compound; space group; system; functional; remark; result
iron nickel boride FeNiB; Fmmm, No. 69; uniaxial strain ε = +1.5% along [001]; LDA (VWN); -; net moment 0.45 μB/atom
scandium titanium nitride ScTiN₂; Pmmn, No. 59; uniaxial strain ε = -2% along [010]; PBE; -; volume 10.3 Å³/atom
hafnium zirconium titanium oxide HfZrTi₂O₈; C222, No. 21; +1% isotropic strain within the (100) plane; r2SCAN; doubtful; mean electron mass 0.86 m_e
cobalt chloride; -; nanosheet, ε_biax = +3.6% in plane; PBE; -; "mean distance to the nearest neighbour 2.474 Å; height between the outermost atoms 2.539 Å; shortest distance from Cl to its first shell of neighbours 2.474 Å; longest distance from Cl to its first shell of neighbours 2.474 Å"
TaWMoN3; R3; -; SevenNet-0 (machine-learned potential); -; energy of formation -0.52 eV/atom
LaYFe2O6; R32; -; PBE; -; energy of formation -2.37 eV/atom
lanthanum iron aluminum oxide La₂FeAlO₆; R3̄, No. 148; +0.5% isotropic strain within the (0001) plane; MACE-MPA-0 (machine-learned potential); -; "energy relative to the unstrained cell 0.643 meV/atom; mean in-plane stress, positive in tension 1.717 GPa"
ZrSSe; P-3m1; -; PBE+D3(BJ); -; volume 23.1 Å³/atom
lead niobium oxide PbNbO₃; Pm3̄m, No. 221; -; PBEsol; -; density of states within about 0.2 eV of the Fermi level 0.394 states/eV per atom
zirconium silicate; Imm2, No. 44; cell parameters taken from GeSiO₄; PBE; -; mean electron mass 0.71 m_e
intermetallic ScNb₂; P6₃/mmc, No. 194; -; PBE; -; calculated band gap 0.00 eV
iron nickel oxide FeNiO₂; Imma, No. 74; -; LDA; -; "density of states within about 0.4 eV of the Fermi level 1.075 states/eV per atom; spin polarisation near the Fermi level -62.43 %; largest spin moment on one atom 3.739 μB"